Calculated properties

- hexagonal La2Ag6Zn3 [P-62m]: r2SCAN magnitude of the Zn quadrupole coupling constant 11.5 MHz, frequency of the uppermost Zn NQR line 3.39 MHz